With r2SCAN+rVV10, we obtain for Cs4Fe2S5 [P-1] an elastic modulus c44 of 13.7 GPa, an elastic modulus c55 of 8.6 GPa, an elastic modulus c66 of 14.1 GPa, an elastic modulus c14 of -0.6 GPa, an elastic modulus c15 of -3.7 GPa and an elastic modulus c16 of -3.2 GPa.
Calculations on Sr2MnGaO5 [Fmmm] with r2SCAN+U yield a B/G of 2.01, a longitudinal acoustic velocity of 6.20 km s⁻¹, a transverse elastic wave velocity v_t of 3.40 km s⁻¹, a mean sound speed of 3.79 km s⁻¹, a θ_Debye of 475 K and a minimum lattice thermal conductivity κ_min of 1.3 W/mK.
With r2SCAN+rVV10, we obtain for (NH₄)₂PO₂NH₂S [P1̄] an energy spacing of the two uppermost valence bands of 0.08 eV.
Calculations on C14 Laves phase TiCr₂ with r²SCAN yield a ΔE_f of 0.1 eV/atom.
With r²SCAN, we obtain for Lu₂Ni₁₂P₇ [P6̄] a ΔE_f of -0.8 eV/atom.
Calculations on NiPtHfO₆ [P4₂nm] with r2SCAN+U yield a spacing between the uppermost valence band and the next one of like spin of 0.03 eV.
Calculations on Cr₂VTe₆ [C2/m] with r2SCAN+rVV10 yield a calculated bandgap of 0.0 eV.
Calculations on LaY₂AlC [P4/mmm] with r²SCAN yield an absorption cross section per unit volume of a small sphere in water from 400 to 700 nm of 16 μm²/μm³ and an absorption cross section per unit volume of a small sphere in water from 700 to 1350 nm of 4.6 μm²/μm³.
With r2SCAN+rVV10, we obtain for CsRbNaP [P3̄m1] an average Bader volume of Cs of 42.0 Å^3, an average Bader volume of Rb of 31.1 Å^3, an average Bader volume of Na of 13.0 Å^3 and an average Bader volume of P of 54.2 Å^3.
With r²SCAN, we obtain for NiPd₉Zn₂ [P4/mmm] a plasma frequency of 4.44 eV, an RMS Fermi velocity of 3.29 ×10⁵ m/s, a ρ_0λ product of 10.3 ×10⁻¹⁶ Ω m², a lowest plasma frequency ω_p of 4.20 eV, a largest principal plasma frequency of 4.56 eV and a best-axis ρλ of 9.81 ×10⁻¹⁶ Ω m².
With r2SCAN+rVV10, we obtain for C₂₀H₂₄Cd₂Cl₄N₂O₄ [P1̄] an elastic modulus c24 of 3.1 GPa, an elastic modulus c25 of 3.3 GPa, an elastic modulus c26 of 0.9 GPa, an elastic modulus c34 of -3.1 GPa, an elastic modulus c35 of 1.7 GPa and an elastic modulus c36 of -0.5 GPa.
Calculations on TaVRu [P4/nmm] with r²SCAN yield an interband ε_2 at 3 eV of 28 and an interband ε_2 at 5 eV of 12.
Calculations on La₂MnSnSe₅ [Cmc2₁] with r2SCAN+rVV10 yield a V_zz(Mn) of 1.73 ×10²¹ V/m², an EFG asymmetry parameter η at the Mn site of 0.80, a Mn quadrupolar coupling magnitude of 13.8 MHz, a highest Mn NQR frequency of 3.76 MHz, a V_zz(Sn) of -9.33 ×10²¹ V/m² and an EFG asymmetry parameter η at the Sn site of 0.02.
Calculations on HfPd6Cu2 [C2/m] with r²SCAN yield a density of states at the Fermi level with spin-orbit coupling of 0.33 per eV per atom.
Calculations on Nb₂AuZn [P2₁/m] with r²SCAN yield a V_zz(Zn) of -1.01 ×10²¹ V/m², an EFG asymmetry parameter η at the Zn site of 0.94, a Zn quadrupolar coupling magnitude of 2.97 MHz and a highest Zn NQR frequency of 0.792 MHz.
Calculations on NiSeO₃ (nickel selenite) [C2/m] with r2SCAN+U+rVV10 shifted to the HSE06 gap yield a refractive index at 37° from [001] at a wavelength of 589 nm of 1.86, a principal refractive index at 589 nm (21° from a) of 1.99 and a RI at 589 nm (along b) of 2.10.